{"formula": "C dangling bond (backed by three Si, a C adatom over a second-layer C) with added SH near the interface of SiO2 on the polar faces of 4H-SiC", "case": "0.4 Å into the a-SiO₂ from interface 1, (0001) Si face of 4H-SiC in contact with SiO₂", "xc": "HISS", "remark": "one site in one model; shallow levels aren't counted; a lower structure may be missing; the passivant also bonds to other atoms; the defect moves or rebonds away from this site; a nearby site is lower; a lower state of another sort isn't counted; its depth differs with its charge", "favoured charge state with the Fermi energy at the 4H-SiC VBM [e]": 2, "q at EF = E_CBM (4H-SiC) [e]": 0.00}